vanadium(III) chloride (No. 162), isolated sheet, 1 layer; rVV10; ΔH$_{f}$ -1.4 eV/atom
Ta$_{5}$W (No. 65); PET-OMAD-S (machine-learned potential); ΔH$_{f}$ 0.0 eV/atom
BeSiP2 (I-42d); MACE-MPA-0+D3(BJ) (machine-learned potential); ΔH$_{f}$ -0.4 eV/atom
TaMo$_{2}$WSe$_{8}$ (No. 25); rev-vdW-DF2; ΔH$_{f}$ -0.7 eV/atom
Mg2YPd4Al (R-3m); PBEsol; ΔH$_{f}$ -0.8 eV/atom
tantalum diselenide (No. 187); LDA (remark: doubtful: it includes the strain energy of another functional's geometry); ΔH$_{f}$ -0.8 eV/atom
cadmium silicon phosphide chalcopyrite; WC (remark: doubtful: it includes the strain energy of another functional's geometry); ΔH$_{f}$ -0.2 eV/atom; vs measured: formation enthalpy = -108.8 kJ/mol
Zr$_{3}$Ga$_{7}$ (No. 12); r2SCAN; ΔH$_{f}$ -0.6 eV/atom
Hf$_{2}$WGa$_{3}$ (No. 166); HSE06; ΔH$_{f}$ -0.4 eV/atom
La$_{8}$PdSn$_{2}$ (No. 12); SG4 (remark: doubtful: it includes the strain energy of another functional's geometry); ΔH$_{f}$ -0.5 eV/atom
CsInBr$_{3}$ (No. 2); TPSS (remark: doubtful: it includes the strain energy of another functional's geometry); ΔH$_{f}$ -1.3 eV/atom
SrPdAuAs$_{2}$ (No. 129); LDA (remark: doubtful: it includes the strain energy of another functional's geometry); ΔH$_{f}$ -0.7 eV/atom
Fe$_{13}$Ge$_{3}$ (No. 221); PET-OMat-S (machine-learned potential); ΔH$_{f}$ -0.1 eV/atom
lanthanum aluminate (No. 74); PBEsol; ΔH$_{f}$ -3.5 eV/atom; vs measured: La2Al2O6 (R-3c): formation enthalpy = -3588 kJ/mol, or -3.7185 eV/atom (298 K)
TaNb$_{2}$W$_{8}$ (No. 12); N12 (remark: doubtful: it includes the strain energy of another functional's geometry); ΔH$_{f}$ -0.1 eV/atom
TaNiTe$_{2}$ (No. 53); HSE06+D3(BJ) (remark: doubtful: it includes the strain energy of another functional's geometry); ΔH$_{f}$ -0.5 eV/atom
CsTaSBr$_{4}$ (No. 5); SCAN+rVV10 (remark: doubtful: it includes the strain energy of another functional's geometry); ΔH$_{f}$ -1.5 eV/atom
Ti5Fe4Ga (P4/mmm); SevenNet-0 (machine-learned potential); ΔH$_{f}$ -0.5 eV/atom
CuAg$_{3}$Hg$_{2}$Si$_{2}$S$_{8}$ (No. 1); PBEsol; ΔH$_{f}$ -0.4 eV/atom
Ti$_{3}$VC$_{2}$Sb$_{2}$ (No. 156); PBEsol; ΔH$_{f}$ -0.7 eV/atom
Rh$_{3}$Co$_{2}$Al$_{5}$ (No. 10); optB88-vdW (remark: doubtful: it includes the strain energy of another functional's geometry); ΔH$_{f}$ -0.9 eV/atom
V$_{5}$RhPt$_{4}$ (No. 123); SOGGA (remark: doubtful: it includes the strain energy of another functional's geometry); ΔH$_{f}$ -0.5 eV/atom
TaNb$_{3}$Au$_{8}$ (No. 71); PET-OMat-S (machine-learned potential); ΔH$_{f}$ -0.1 eV/atom
NaRuPb$_{2}$O$_{6}$ (No. 14); LDA (remark: doubtful: it includes the strain energy of another functional's geometry); ΔH$_{f}$ -1.5 eV/atom
Ga$_{3}$AlB$_{3}$N$_{7}$ (No. 160); r2SCAN; ΔH$_{f}$ -0.7 eV/atom
Ti$_{3}$MoGa$_{2}$ (No. 123); r2SCAN; ΔH$_{f}$ -0.4 eV/atom
BaGaAlS$_{4}$ (No. 125); r2SCAN+D3(BJ) (remark: doubtful: it includes the strain energy of another functional's geometry); ΔH$_{f}$ -1.6 eV/atom
Ca$_{6}$Si$_{2}$NF (No. 225); HSE06; ΔH$_{f}$ -1.1 eV/atom
Ba$_{6}$Sr$_{2}$Mg (No. 8); AM05 (remark: doubtful: it includes the strain energy of another functional's geometry); ΔH$_{f}$ 0.1 eV/atom
Co$_{2}$AuCu$_{3}$Sn$_{6}$ (No. 149); PET-OMat-S (machine-learned potential); ΔH$_{f}$ 0.0 eV/atom
Mo$_{5}$Se$_{9}$Te (No. 8), isolated sheet, 1 layer; LDA (remark: doubtful: it includes the strain energy of another functional's geometry); ΔH$_{f}$ -0.6 eV/atom
Si4C3Ge (Pmn21); PET-OMat-S (machine-learned potential); ΔH$_{f}$ 0.1 eV/atom